Computed values

With r²SCAN+rVV10, we obtain for BN(110) (F-43m) covered by Zr2InN(0001) (P63/mmc) (remark: this method failed a lab check: work of separation) a work of separation of 2.94 J/m².
Calculations on AlN(10-10) (P63mc) covered by Nb3Pt(100) (Pm-3n), coincidence cell 2 with r²SCAN+rVV10 (remark: this method failed a lab check: work of separation) yield a work of separation of 3.98 J/m².
Calculations on WB(001) (I41/amd) covered by W(110) (Im-3m), coincidence cell 2 with r²SCAN+rVV10 yield a work of separation of 6.10 J/m², a shortest distance across of 2.25 Å and a contact potential of 0.376 eV.
With r²SCAN+rVV10, we obtain for Fm-3m YN(100) on Fm-3m TbN(100) a work of separation of 2.68 J/m², a shortest distance across of 2.44 Å and an interface dipole of -0.0171 eV.
With r²SCAN+rVV10, we obtain for MgTi2O5(001) (Cmcm) covered by Al(111) (Fm-3m) (remark: this method failed a lab check: work of separation) a work of separation of 1.03 J/m².
With r²SCAN+rVV10, we obtain for Imma BaAg2(011) on Pm-3m Pd3Sn(111) a work of separation of 1.76 J/m², a shortest distance across of 2.72 Å and a contact potential of -2.43 eV.
With r²SCAN+rVV10, we obtain for Li2S(111) (Fm-3m) covered by BaCl2(001) (Pnma) a work of separation of 0.408 J/m², a shortest distance across of 2.38 Å and an interface dipole of 0.620 eV.
Calculations on MgSb2O6(001) (P42/mnm) covered by RuB2(001) (Pmmn) with r²SCAN+rVV10 (remark: this method failed a lab check: work of separation) yield a work of separation of 3.12 J/m².
Calculations on CuI(110) (F-43m) covered by InAs(110) (F-43m) with r²SCAN+rVV10 yield a work of separation of 0.881 J/m², a shortest distance across of 2.31 Å and an interface dipole of 0.00542 eV.
Calculations on Fe(110) on LaScO3(100) (orthorhombic perovskite structure) with r²SCAN+rVV10 (remark: this method failed a lab check: a work of adhesion's change between two substrates) yield a work of separation of 1.80 J/m², a work of adhesion (at most twice the metal's surface energy) of 1.80 J/m² and a contact angle of 111 degrees.
With r²SCAN+rVV10, we obtain for SrO(100) (Fm-3m) covered by YB12(110) (Fm-3m), coincidence cell 2 (remark: this method failed a lab check: work of separation) a work of separation of 1.48 J/m².
Calculations on BaO(100) (Fm-3m) covered by MnIr(112) (P4/mmm) with r²SCAN+rVV10 (remark: this method failed a lab check: work of separation) yield a work of separation of 1.55 J/m².
Calculations on Fm-3m NaCl(100) on Pnma CsPbBr3(010) with r²SCAN+rVV10 yield a work of separation of 0.230 J/m², a shortest distance across of 3.00 Å and an interface dipole of -0.470 eV.
With r²SCAN+rVV10, we obtain for ZnAl2O4(110) (Fd-3m) covered by FeCo(110) (Pm-3m) (remark: this method failed a lab check: work of separation) a work of separation of 1.46 J/m².
Calculations on Cu(111) (Fm-3m) covered by Cu3Ge(100) (Pmmn) with r²SCAN+rVV10 yield a work of separation of 2.99 J/m², a shortest distance across of 2.54 Å and a contact potential of -0.0924 eV.
With r²SCAN+rVV10, we obtain for NaF(100) (Fm-3m) covered by MgF2(101) (P42/mnm), coincidence cell 2 a work of separation of 0.364 J/m², a shortest distance across of 2.03 Å and an interface dipole of 1.91 eV.
With r²SCAN+rVV10, we obtain for HfO2(110) (Fm-3m) covered by MgF2(100) (P42/mnm), coincidence cell 2 a work of separation of 1.33 J/m², a shortest distance across of 1.91 Å and an interface dipole of 1.92 eV.
With r²SCAN+rVV10, we obtain for Pnnm OsSb2(010) on Pna21 ZnSiN2(100) a work of separation of 1.51 J/m², a shortest distance across of 2.07 Å and an interface dipole of 0.286 eV.
Calculations on MgO(100) (Fm-3m) covered by YSi2(10-10) (P6/mmm) with r²SCAN+rVV10 (remark: this method failed a lab check: work of separation) yield a work of separation of 0.473 J/m².
Calculations on ThO2(110) (Fm-3m) covered by LaOF(100) (P4/nmm), coincidence cell 2 with r²SCAN+rVV10 yield a work of separation of 2.66 J/m², a shortest distance across of 2.36 Å and an interface dipole of -0.147 eV.
Calculations on LaCuOSe(102) (P4/nmm) covered by LiF(100) (Fm-3m) with r²SCAN+rVV10 yield a work of separation of 0.511 J/m², a shortest distance across of 1.98 Å and an interface dipole of -0.558 eV.
Calculations on Co(0001) bonded to Sr-terminated SrZrO3(101) with r²SCAN+rVV10 (remark: this method failed a lab check: a work of adhesion's change between two substrates) yield a work of separation of 1.42 J/m², a work of adhesion (at most twice the metal's surface energy) of 1.42 J/m² and a contact angle of 116 degrees.
Calculations on F-43m GaAs(111)A on P63/mmc InSe(0001), fit 2 with r²SCAN+rVV10 yield a work of separation of 0.370 J/m², a shortest distance across of 2.99 Å and an interface dipole of 0.228 eV.
With r²SCAN+rVV10, we obtain for Sr2SnS4(010) (Ama2) covered by SrF2(110) (Fm-3m) a work of separation of 0.734 J/m², a shortest distance across of 2.38 Å and an interface dipole of -0.547 eV.